Computed values

[PET-MAD-S 1.6 (machine-learned potential)] AgLaSb2 (P4/nmm), neutral Sb vacancy (4-fold site), 32 atoms per supercell, pure elements as reference: defect formation energy = 2.2 eV